Computed values

compound & symmetry & system & theory & remark & result \\
\hline
indium gallium zinc oxide (InGaZnO$_{4}$) & No. 10 & vacancy on the gallium sublattice adjacent to silicon incorporated on the gallium sublattice, ordered-cation model, N↑ − N↓ equivalent to 1 μB at q = -1 and 0 μB at q = -2, q = -1 not in its lowest-energy configuration but a metastable one & DD-r²SCAN & one charge is never the lowest (negative U); such barriers missed their lab check, and real ones can be far lower & ΔE$_{b}$ for electron capture, q = -1 (classical, from potential energy curves along the configuration coordinate) 0.10 eV; activation barrier for capture of an electron at charge -1, Marcus model 0.17 eV; Marcus barrier for hole capture in charge state -2 0.15 eV \\
zinc-blende gallium monoarsenide & - & tantalum at an interstitial site, net spin moment: 2 μB for charge +1, 1 μB for charge 0 & DD-r²SCAN & the carrier changes its orbital on the way; from an extrapolated curve; such barriers missed their lab check, and real ones can be far lower & classical barrier for hole capture at charge state 0 (configuration-coordinate diagram) 2.05 eV \\
4H-SiC & P63mc & Ti on Si's site next to a vacancy of Si, on the hexagonal site of Si and the quasi-cubic site of Si, net spin 2 μB at charge 0 and 3 μB at charge -1, in a metastable form at charge 0 & DD-r²SCAN & the same atoms are lower as another defect; may be a broken-symmetry spin state; the spin is unsure; the pair isn't bound at some charges; such barriers missed their lab check, and real ones can be far lower & classical barrier for hole capture at charge state -1 (configuration-coordinate diagram) 0.83 eV; Marcus barrier for hole capture in charge state -1 0.85 eV \\
diamond cubic Si & Fd-3m & Zn on Si's site next to interstitial Co, net spin 1 μB at charge 0 and 2 μB at charge -1 & HISS & the spin is unsure; such barriers missed their lab check, and real ones can be far lower & ΔE$_{b}$ for electron capture, q = 0 (classical, from potential energy curves along the configuration coordinate) 0.93 eV; activation barrier for capture of an electron at charge 0, Marcus model 0.83 eV; Marcus barrier for hole capture in charge state -1 0.20 eV \\
zinc-blende gallium monophosphide & No. 216 & iridium incorporated on the gallium sublattice, net spin moment: 3 μB for charge -1, 2 μB for charge -2 & DD-r²SCAN & the spin is unsure; from an extrapolated curve; such barriers missed their lab check, and real ones can be far lower & ΔE$_{b}$ for electron capture, q = -1 (classical, from potential energy curves along the configuration coordinate) 0.11 eV \\
beta-gallium sesquioxide & No. 12 & potassium incorporated on the gallium sublattice, Ga site, CN = 4 (O), d$_{avg}$ = 1.84 Å, M = 4 μB (q = +2), 3 μB (q = +1), metastable at q = +1 & HISS & the same atoms are lower as another defect; the spin is unsure; from an extrapolated curve; such barriers missed their lab check, and real ones can be far lower & ΔE$_{b}$ for electron capture, q = +2 (classical, from potential energy curves along the configuration coordinate) 1.77 eV \\
monoclinic hafnium(IV) oxide & No. 14 & hydrogen at an interstitial site adjacent to a vacancy on the oxygen sublattice, O site in a shell of 4 Hf, mean radius 2.20 Å, charge states -1 and -2 with net moments of 0 μB and 1 μB respectively & DFT-r2SCAN & from an extrapolated curve; such barriers missed their lab check, and real ones can be far lower & ΔE$_{b}$ for electron capture, q = -1 (classical, from potential energy curves along the configuration coordinate) 0.16 eV; activation barrier for capture of an electron at charge -1, Marcus model 0.16 eV \\
bixbyite diindium trioxide & - & arsenic incorporated on the oxygen sublattice, M$_{tot}$ = 0 μ_B at q = +5, M$_{tot}$ = 1 μ_B at q = +4, metastable state at q = +5 & DFT-HSE06 & it has rearranged away from the named sites; one charge is never the lowest (negative U); an unsure charge correction; one vibration describes it poorly; the host also self-traps holes; such barriers missed their lab check, and real ones can be far lower & classical barrier for hole capture at charge state +4 (configuration-coordinate diagram) 0.00 eV \\
hexagonal lanthanum sesquioxide & No. 164 & silicon incorporated on the lanthanum sublattice, net spin moment: 0 μB for charge +1, 1 μB for charge 0 & HISS & one charge is never the lowest (negative U); depends on the cell's size; from an extrapolated curve; such barriers missed their lab check, and real ones can be far lower & ΔE$_{b}$ for electron capture, q = +1 (classical, from potential energy curves along the configuration coordinate) 0.06 eV; activation barrier for capture of an electron at charge +1, Marcus model 0.07 eV \\
cubic yttrium sesquioxide & - & tin incorporated on the yttrium sublattice, Y site in a shell of 6 O, mean radius 2.28 Å, charge states -1 and -2 with net moments of 0 μB and 1 μB respectively & HISS & one charge is never the lowest (negative U); such barriers missed their lab check, and real ones can be far lower & ΔE$_{b}$ for electron capture, q = -1 (classical, from potential energy curves along the configuration coordinate) 0.24 eV \\
h-BN & P63/mmc & Al on B's site, net spin 1 μB at charge -1 and 0 μB at charge -2 & DFT-r2SCAN & one charge is never the lowest (negative U); such barriers missed their lab check, and real ones can be far lower & ΔE$_{b}$ for electron capture, q = -1 (classical, from potential energy curves along the configuration coordinate) 0.18 eV; activation barrier for capture of an electron at charge -1, Marcus model 0.17 eV \\
β-trisilicon tetranitride & No. 176 & oxygen incorporated on the nitrogen sublattice adjacent to aluminum incorporated on the silicon sublattice, N site in a shell of 3 Si, mean radius 1.73 Å, charge states -1 and -2 with net moments of 1 μB and 0 μB respectively & DFT-r2SCAN & one charge is never the lowest (negative U); the pair isn't bound at some charges; such barriers missed their lab check, and real ones can be far lower & ΔE$_{b}$ for electron capture, q = -1 (classical, from potential energy curves along the configuration coordinate) 0.00 eV; activation barrier for capture of an electron at charge -1, Marcus model 0.00 eV; Marcus barrier for hole capture in charge state -2 1.09 eV \\